InSb$_{2}$Se$_{3}$ (10-1) surface (C2/m, monoclinic) | the study of adsorption in HSE06 (starting from r2SCAN+rVV10's structures) | HSE06 adsorption energy of O 1.01 eV
tetragonal PbTiO$_{3}$ | a search for surface states (r2SCAN) (remark: may differ on a face or cut of like energy) | calculated extent of unoccupied surface states into the band gap 0.00 eV | calculated extent of occupied surface states into the band gap 0.00 eV | calculated total extent of surface states into the band gap 0.00 eV
CdGa$_{2}$SnP$_{4}$ (I-42m, tetragonal) | HSE06+D3 | calculated band gap 1.86 eV
La$_{2}$Cu$_{2}$O$_{5}$ (Pbam, orthorhombic) | r²SCAN | incompressibility 136 GPa
NbGaGe (131) surface (Cmcm, orthorhombic) | the study of adsorption in HSE06+D4 (starting from r2SCAN's structures) | HSE06+D4 adsorption energy of nitrogen -0.95 eV
α-Fe$_{2}$O$_{3}$ (R-3c, rhombohedral) | r2SCAN+rVV10 | largest site-resolved magnetic moment 3.69 μ_B | J$_{s}$ 0.00 T | ferromagnetic stabilization energy relative to the lowest competing magnetic order -407.9 meV per magnetic atom [experiment: ordered moment = 5 μB (α, corundum, for Fe, approximate, neutron diffraction), saturation magnetisation = 0.00276 T (hematite (α), weak parasitic ferromagnetism, approximate)]
Pd2TlPb3 (Fmm2) | r²SCAN | ΔE$_{f}$ -0.20 eV per atom
TbCu3Te3 (Pnnm) | r²SCAN (remark: 4f moments left out) | net magnetic moment μ 0.00 Bohr magnetons per atom